Simulation summary

unfunctionalized (0001) face of hexagonal La₂O₃, surface O atom (bonded to 4 La; 0.9 Å below the adsorbate-free surface's top heavy atom) beside reacted HBr (split into Br (on La) and H (on O)), adsorption density 0.83 nm⁻²
functional: HSE06 ΔSCF on r²SCAN+rVV10 geometries
remark: its lab check passed, but had no case like this; the substrate's O line converged slowly; other products may be lower; a little less sure, as it converged slowly
core-level O 1s binding-energy shift (relative to the substrate's own line): -0.14 eV

amorphous HfO2 with 6.7 F per nm², O atom (bonded to C; one of 5 alike) of intact adsorbed Mo(CO)6, coverage 0.84 per nm²
functional: HSE06 ΔSCF on r²SCAN+rVV10 geometries
remark: not checked against measurements; one small patch, and a learned potential made the glass; the surface is metastable, as it has a lower form
core-level O 1s binding-energy shift (relative to O bonded to C in gaseous hexacarbonylmolybdenum): 0.06 eV